Computed values

formula	system	functional	remark	result
H$_{2}$O$_{2}$ + Sc(OH)$_{2}$(NHScF(OH)(H$_{2}$O))(H$_{2}$O) = ScF(OH)(OOH)(H$_{2}$O) + Sc(OH)$_{2}$(NH$_{2}$)(H$_{2}$O) (aqueous, left to right)	un-ionized molecules at 1 M in pure water, without explicit solvation	ωB97M-V/SMD//B3LYP-D4	checked against only a few measurements	reaction Gibbs energy Δ$_{r}$G at 25 °C -64.2 kJ mol⁻¹; ΔE$_{rxn}$ (electronic) -56.5 kJ mol⁻¹
the aqueous reaction HF + Si(NH2)3(NHSiF3) → SiF4 + Si(NH2)4	undissociated molecules at 1 mol/L in pure water, no explicit solvent	PBE0-D3(BJ)/SMD//B3LYP-D4	checked against only a few measurements; the continuum hydrates HF too weakly	reaction Gibbs energy Δ$_{r}$G at 25 °C -27.1 kJ mol⁻¹
the aqueous reaction HF + Si(OH)2(OSiH3)(CH2NH2) → SiF(OH)2(CH2NH2) + SiH3(OH)	undissociated molecules at 1 mol/L in pure water, no explicit solvent	DLPNO-CCSD(T)/CBS//B3LYP-D4 plus ωB97M-V/SMD solvation	checked against only a few measurements; the continuum hydrates HF too weakly	reaction Gibbs energy Δ$_{r}$G at 25 °C -29.2 kJ mol⁻¹
process H$_{2}$O + GeH$_{2}$F(SiH$_{3}$) → GeH$_{2}$F(OH) + SiH$_{4}$ in the aqueous phase	un-ionized molecules at 1 M in pure water, without explicit solvation	ωB97M-V/SMD//B3LYP-D4	checked against only a few measurements	reaction Gibbs energy Δ$_{r}$G at 25 °C -36.2 kJ mol⁻¹; ΔE$_{rxn}$ (electronic) -20.6 kJ mol⁻¹
aqueous reaction S(O)2(OH)(OOH) + H16Si10 (SMILES [SiH2]1[SiH]2[SiH2][SiH]3[SiH2][SiH]1[SiH2][SiH]([SiH2]2)[SiH2]3) → H2SO4 + H16OSi10 (SMILES O[SiH]1[SiH]2[SiH2][SiH]3[SiH2][SiH]([SiH2]2)[SiH2][SiH]1[SiH2]3)	un-ionized molecules at 1 M in pure water, without explicit solvation	ωB97M-V/C-PCM//B3LYP-D4	checked against only a few measurements	reaction Gibbs energy Δ$_{r}$G at 25 °C -420.4 kJ mol⁻¹
process H$_{2}$O$_{2}$ + Ge(GeH$_{3}$)$_{3}$(OGeH$_{3}$) → H$_{2}$O + Ge(GeH$_{3}$)$_{2}$(OGeH$_{3}$)$_{2}$ in the aqueous phase	un-ionized molecules at 1 M in pure water, without explicit solvation	PBE0-D3(BJ)/SMD//B3LYP-D4	checked against only a few measurements	reaction Gibbs energy Δ$_{r}$G at 25 °C -347.7 kJ mol⁻¹
process SiHF$_{2}$(SiH$_{3}$) + NH$_{2}$OH → SiF$_{2}$(ONH$_{2}$)(SiH$_{3}$) + H$_{2}$ in the aqueous phase	un-ionized molecules at 1 M in pure water, without explicit solvation	r2SCAN-D4/SMD//B3LYP-D4	checked against only a few measurements	reaction Gibbs energy Δ$_{r}$G at 25 °C -85.6 kJ mol⁻¹
conversion of CH$_{3}$COOH and Si(OH)$_{3}$(OSiF$_{3}$) to SiF$_{3}$(OC(O)(CH$_{3}$)) and Si(OH)$_{4}$ in aqueous medium	un-ionized molecules at 1 M in pure water, without explicit solvation	PBE0-D3(BJ)/SMD//B3LYP-D4	checked against only a few measurements	reaction Gibbs energy Δ$_{r}$G at 25 °C 41.7 kJ mol⁻¹
process H$_{2}$O + Ti(OH)(OSiH$_{3}$)$_{3}$ → SiH$_{3}$(OH) + Ti(OH)$_{2}$(OSiH$_{3}$)$_{2}$ in the aqueous phase	un-ionized molecules at 1 M in pure water, without explicit solvation	LC-ωPBE-D3(BJ)/SMD//B3LYP-D4	checked against only a few measurements	reaction Gibbs energy Δ$_{r}$G at 25 °C 14.4 kJ mol⁻¹
process HBr + Zn(OH)(SH)(H$_{2}$O)$_{2}$ → H$_{2}$S + ZnBr(OH)(H$_{2}$O)$_{2}$ in the aqueous phase	un-ionized molecules at 1 M in pure water, without explicit solvation	ωB97M-V/C-PCM//B3LYP-D4	checked against only a few measurements	reaction Gibbs energy Δ$_{r}$G at 25 °C -70.4 kJ mol⁻¹
aqueous H$_{2}$O + ZrF$_{3}$(OSi(OH)$_{3}$) reaction that gives Si(OH)$_{4}$ + ZrF$_{3}$(OH)	un-ionized molecules at 1 M in pure water, without explicit solvation	DLPNO-CCSD(T)/CBS//B3LYP-D4 plus ωB97M-V/SMD solvation	checked against only a few measurements	reaction Gibbs energy Δ$_{r}$G at 25 °C 6.6 kJ mol⁻¹
process H$_{2}$O$_{2}$ + SiCl(OH)$_{2}$(NHSiH$_{3}$) → SiH$_{3}$(NH$_{2}$) + SiCl(OH)$_{2}$(OOH) in the aqueous phase	un-ionized molecules at 1 M in pure water, without explicit solvation	r2SCAN-D4/SMD//B3LYP-D4	checked against only a few measurements	reaction Gibbs energy Δ$_{r}$G at 25 °C -10.8 kJ mol⁻¹